Simulation summary

Within DFT (r2SCAN), Pd9Si2 in Pnma (remark: −1.03 eV on another face) is found to have an adsorption energy of H less that of O by r2SCAN of -0.70 eV.
Within DFT (r2SCAN), orthorhombic Pd₆Si in No. 63 (remark: −0.97 eV on another face) is found to have an adsorption energy of H less that of O by r2SCAN of -1.74 eV.